Computed values

## palladium in place of an tantalum atom in amorphous Ta2N, mean across local environments, one per site
PBEsol on r2SCAN geometries results
remark: not checked against measurements; a learned potential made the glass; only 2 sites gave a value; sites were chosen for an easy hop of the host's atom
barrier to hop into a neighbouring Ta vacancy: 0.25 eV

## sodium in place of an tantalum atom in amorphous Ru37Ta37N26, mean across local environments, one per site
PBEsol on r2SCAN geometries results
remark: not checked against measurements; a learned potential made the glass; some hops end in hardly any well; only 2 sites gave a value; sites were chosen for an easy hop of the host's atom
barrier to hop into a neighbouring Ta vacancy: 0.47 eV
activation energy of the vacancy hop relative to Ta's own (barrier difference less binding): -0.78 eV